| Compound | Symmetry | Theory | Result |
|---|---|---|---|
| Cs3LiMg2Cl8 | P-3m1, no. 164 | r2SCAN meta-GGA | r2SCAN gap without the coupling 6.00 eV |
| Ba4Sc3UO12 | Im-3m | r2SCAN meta-GGA | plasma frequency 0.68 eV; rms Fermi velocity 0.55 ×10⁵ m/s; resistivity times mean free path 63.6 ×10⁻¹⁶ Ω m²; spin polarisation of current -100 % |
| SrMgAu5 | I-4m2, no. 119 | r2SCAN meta-GGA | mean interband ε2 from 800 to 2500 nm 35 |
| CsCo2RhCl8 | R-3, no. 148 | r2SCAN+U+rVV10 | formation energy -1.2 eV per atom |
| RaSrP6 | Cm, no. 8 | r2SCAN meta-GGA | electron mass (at 8° from c) 0.22 m_e; electron mass (along b) 0.24 m_e; electron mass (at 8° from the normal to the bc plane) 0.36 m_e |
| Ce3Ir2B2N3 | I4/mmm, no. 139 | r2SCAN meta-GGA | wavelength (dip in reflectance) 530 nm; reflectance (dip in reflectance) 36 % |
| Y3ScIn4 | P4/mmm | r2SCAN meta-GGA | mean Bader charge (Y) 1.38 e; mean Bader charge (Sc) 1.34 e; mean Bader charge (In) -1.37 e |
| CsCu2IBrCl | P21/m | r2SCAN+rVV10 | bulk over shear modulus 2.20; longitudinal sound speed 2.49 km/s; transverse sound speed 1.32 km/s; mean sound speed 1.48 km/s; Debye temperature 144 K; minimum lattice thermal conductivity 0.31 W/(m K) |
| zircon (ZrSiO4) | - | r2SCAN meta-GGA | electron effective mass 3.40 electron masses |
| CsNaSnBr6 | P312, no. 149 | r2SCAN+rVV10 | electron effective mass 1.40 electron masses |
| Sr2Pt2Sn | Immm, no. 71 | r2SCAN meta-GGA | resistivity times mean free path along worst axis 82.3 ×10⁻¹⁶ Ω m² |
| Sr2CaTaO6 | P21/c, no. 14 | r2SCAN meta-GGA | mean Bader charge (Sr) 1.63 e; mean Bader charge (Ca) 1.57 e; mean Bader charge (Ta) 2.99 e; mean Bader charge (O) -1.30 e |
| DyNiGe2 | Cmcm | r2SCAN meta-GGA | mean Bader charge (Dy) 1.62 e; mean Bader charge (Ni) -0.58 e; mean Bader charge (Ge) -0.52 e |
| YBi(BO3)2 | R-3, no. 148 | r2SCAN shifted to the HSE06 gap | onset of direct absorption at 1 per μm 5.27 eV; calculated onset above band gap 0.11 eV; onset of direct absorption at 10 per μm 5.42 eV; direct absorption at 589 nm 0.00 per μm; efficiency of an ideal solar cell 0.5 μm thick by direct absorption 0.0 % |
| HfP2O6Cl2 | P-3m1, no. 164 | HSE06 hybrid DFT | calculated band gap 6.2 eV |
| ScNiZn5 | P4/mmm | r2SCAN meta-GGA | width of hyperbolic range 0.00 eV; mean interband ε2 from 800 to 2500 nm 40 |